First-principles data

Compound & System & Theory & Remark & Result \\
\hline
hydroxylated β-Ga$_{2}$O$_{3}$ substrate, (010) face, OH site density 5.8 nm^-2 (terminal) and 5.8 nm^-2 (bridging) & reaction O-H* + O-ZnEt* → (O)2Zn* + C2H6 (later ligand exchange; following O-H* + ZnEt2 → O-ZnEt* + C2H6; the grafted Zn is bonded to one O and two OH of the surface), lateral cell area of 1.37 nm² & transition-state theory on r2SCAN+rVV10 & this method missed its lab check on barriers; a higher saddle may lie on the way & log10 of the rate constant in s⁻¹ at 100 °C -2.9; log10 of the rate constant in s⁻¹ at 200 °C 0.3; log10 of the rate constant in s⁻¹ at 300 °C 2.4; log10 of the rate constant in s⁻¹ at 400 °C 3.9 \\
amorphous SiO$_{2}$ surface with 1.4 free OH/nm² & etch step (*O)3Si(OH) + HF(g) + HF(g) → (*O)3SiF + HF(g) + H2O(g) (HF replacing OH, with a second HF as the proton's relay), Si site with initial Si-O bond lengths of 1.62, 1.64, 1.64 and 1.66 Å, cleavage of the 1.62 Å bond, 1.45 nm² surface cell & transition-state theory on HSE06-D3(BJ)//r2SCAN+rVV10 with a ωB97M-V cluster correction & r2SCAN+rVV10 missed its lab check on barriers; one patch of a glass that a learned potential made; one site of one small amorphous model; other bonds change too; the surface is metastable, as it has a lower form & base-10 logarithm of the first-order rate constant in s⁻¹ for reaction of the adsorbed reactant at 25 °C -4.5; base-10 logarithm of the first-order rate constant in s⁻¹ for reaction of the adsorbed reactant at 250 °C 2.4; base-10 logarithm of the first-order rate constant in s⁻¹ for reaction of the adsorbed reactant at 600 °C 5.9 \\
Ge(110) covered by 1 ML H (one per top Ge atom) & etch step (*Ge)(*GeH)2GeI + I(g) → (*GeH)2GeI2 + *Ge• (I• breaking the Ge-Ge back bond), A = 1.36 nm² per surface cell & transition-state theory on rev-vdW-DF2//r2SCAN+rVV10 & r2SCAN+rVV10 missed its lab check on barriers; semilocal DFT tends to lower or remove radicals' barriers & log10 of the first-order rate constant in s⁻¹ for reaction of the adsorbed reactant at 25 °C 8.6; log10 of the first-order rate constant in s⁻¹ for reaction of the adsorbed reactant at 250 °C 10.4; log10 of the first-order rate constant in s⁻¹ for reaction of the adsorbed reactant at 600 °C 11.4 \\
clean Si$_{0.5}$Ge$_{0.5}$(001)-(2×1) surface, pseudomorphically strained to Si (−2.0% strain) & reaction S (adatom) + Si (top layer) → S (top layer) + Si (adatom) (an adatom's exchange into the top layer), lateral cell area of 2.36 nm² & transition-state theory on r2SCAN+rVV10 & not checked against measurements; its electronic state is in doubt; one random arrangement of the alloy & log10 of the rate constant in s⁻¹ at 400 °C 0.5; log10 of the rate constant in s⁻¹ at 600 °C 3.4; log10 of the rate constant in s⁻¹ at 800 °C 5.2; log10 of the rate constant in s⁻¹ at 1000 °C 6.4 \\
β-phase Si$_{3}$N$_{4}$ (0001) surface functionalized with NH$_{2}$ at 6.0 groups/nm² and NH at 6.0 groups/nm² & etch step (*N)2(*NH)Si(OH) + H2O(g) + H2O(g) → (*N)(*NH)Si(OH)2 + *NH + H2O(g) (H2O breaking the Si-N back bond (to *N), with a second H2O as the proton's relay), 1.50 nm² slab model & transition-state theory on HSE06-D3(BJ)//r2SCAN+rVV10 & r2SCAN+rVV10 missed its lab check on barriers; a lower path may exist & base-10 logarithm of the first-order rate constant in s⁻¹ for reaction of the adsorbed reactant at 25 °C -25.4; base-10 logarithm of the first-order rate constant in s⁻¹ for reaction of the adsorbed reactant at 250 °C -9.6; base-10 logarithm of the first-order rate constant in s⁻¹ for reaction of the adsorbed reactant at 600 °C -1.1 \\
hydroxylated bixbyite In$_{2}$O$_{3}$(111) with 3.4 bridging OH/nm² & reaction O-H* + O-GaEt2* → (O)2GaEt* + C2H6 (later ligand exchange; following O-H* + GaEt3 → O-GaEt2* + C2H6; the grafted Ga is bonded to one O and one OH of the surface), lateral cell area of 1.78 nm² & transition-state theory on HSE06-D3(BJ)//r2SCAN+rVV10 & r2SCAN+rVV10 missed its lab check on barriers; a lower path may exist & log10 of the rate constant in s⁻¹ at 100 °C -10.0; log10 of the rate constant in s⁻¹ at 200 °C -5.0; log10 of the rate constant in s⁻¹ at 300 °C -1.7; log10 of the rate constant in s⁻¹ at 400 °C 0.6 \\
I-terminated Si(100)-(2×1) (one I per dimer atom) & etch step (*Si)2(*SiI)SiI + H2O(g) + H2O(g) → (*Si)2(*SiI)Si(OH) + HI(g) + H2O(g) (H2O replacing I, with a second H2O as the proton's relay), 1.18 nm² slab model & transition-state theory on r2SCAN+rVV10 & this method missed its lab check on barriers; a higher saddle may lie on the way; includes the strain of a crowded layer & base-10 logarithm of the first-order rate constant in s⁻¹ for reaction of the adsorbed reactant at 25 °C -7.3; base-10 logarithm of the first-order rate constant in s⁻¹ for reaction of the adsorbed reactant at 250 °C -0.9; base-10 logarithm of the first-order rate constant in s⁻¹ for reaction of the adsorbed reactant at 600 °C 2.5 \\
Cl-terminated Si$_{0.5}$Ge$_{0.5}$(100)-(2×1) with one Cl per dimer atom & etch step (*Si)SiCl3 → *SiCl + SiCl2(g) (SiCl2 leaving; once the site has reacted with 2 HCl), Si centre, initial d(Si–Cl) = 2.04, 2.04, 2.04 Å, d(Si–Si) = 2.38 Å, breaking the bonds initially 2.04 and 2.38 Å long, 1.22 nm² cell & transition-state theory on RPBE//r2SCAN+rVV10 & r2SCAN+rVV10 missed its lab check on barriers; includes the strain of a crowded layer; one random arrangement of the alloy & log10(k/s⁻¹) for barrier crossing at 25 °C -9.7; log10(k/s⁻¹) for barrier crossing at 250 °C 0.2; log10(k/s⁻¹) for barrier crossing at 600 °C 5.4 \\
GaN(0001), with three F for every four top Ga atoms & ligand transfer F* + SiHCl(CH3)2 → Cl* + SiHF(CH3)2, which hands Cl to a top Ga atom (originally bonded to 3 N and 3 F), 1.40 nm² cell & transition-state theory on ωB97M-V//r2SCAN+rVV10 & r2SCAN+rVV10 missed its lab check on barriers; a barrierless path may exist; a higher saddle may lie on the way; the polar slab has an unscreened field; the products lie above the transition state & log10 of the first-order rate constant in s⁻¹ for reaction of the adsorbed reactant at 150 °C 7.4; log10 of the first-order rate constant in s⁻¹ for reaction of the adsorbed reactant at 250 °C 8.3; log10 of the first-order rate constant in s⁻¹ for reaction of the adsorbed reactant at 350 °C 8.9 \\
bare Rh(111) & reaction TaCl5 → TaCl4* + Cl* (dissociative adsorption), 0.99 nm² cell & transition-state theory on r2SCAN+rVV10 & this method missed its lab check on barriers; r2SCAN+rVV10's magnetism here may be an artefact & log₁₀ of the first-order rate constant for reaction from the adsorbed state, in s⁻¹, at 100 °C 11.2; log₁₀ of the first-order rate constant for reaction from the adsorbed state, in s⁻¹, at 200 °C 11.4; log₁₀ of the first-order rate constant for reaction from the adsorbed state, in s⁻¹, at 300 °C 11.5; log₁₀ of the first-order rate constant for reaction from the adsorbed state, in s⁻¹, at 400 °C 11.6 \\
otherwise clean Si(001)-2×1 with one P atom in the nearest like top site not bonded to the site & reaction SiH2Cl* → SiH2* + Cl* (decomposition of an adsorbed fragment; the group's Cl moves to a surface Si atom that is three or more bonds from its site, and its Si atom bonds to a surface Si atom that is two bonds from its site) at the two atoms of one dimer (Si-SiH2Cl and Si-Cl), lateral cell area of 2.36 nm² & transition-state theory on RPBE//r2SCAN+rVV10 & r2SCAN+rVV10 missed its lab check on barriers; a state with two lone dangling bonds may have a lower, spin-polarized form; may be too high, as neighbouring dimers tilt alike at a saddle; the reference surface relaxed to a lower form & log10 of the rate constant in s⁻¹ at 400 °C 5.6; log10 of the rate constant in s⁻¹ at 600 °C 7.1; log10 of the rate constant in s⁻¹ at 800 °C 7.9; log10 of the rate constant in s⁻¹ at 1000 °C 8.6 \\
Al(111) clean surface & reaction C5H5* + H* → CpH (ligand's removal by adsorbed hydrogen; following CpH → C5H5* + H*), lateral cell area of 1.10 nm² & transition-state theory on r2SCAN+rVV10 & not checked against measurements & log10 of the rate constant in s⁻¹ at 100 °C 3.3; log10 of the rate constant in s⁻¹ at 200 °C 5.2; log10 of the rate constant in s⁻¹ at 300 °C 6.5; log10 of the rate constant in s⁻¹ at 400 °C 7.4 \\